Formula & Symmetry & Theory & Result \\
\hline
K$_2$Pt(CN)$_4$I$_2$ & P2$_1$/c, monoclinic & r²SCAN & elastic constant (C44) 9.2 GPa; elastic constant (C55) 10.9 GPa; elastic constant (C66) 7.9 GPa; elastic constant (C15) -2.9 GPa; elastic constant (C25) 1.9 GPa; elastic constant (C35) 3.8 GPa \\
Mg2RhAg & P4/mmm & r²SCAN & elastic constant (C11) 144 GPa; elastic constant (C12) 72.0 GPa; elastic constant (C13) 76.0 GPa; elastic constant (C33) 98.7 GPa; elastic constant (C44) 61.0 GPa; elastic constant (C66) 67.0 GPa \\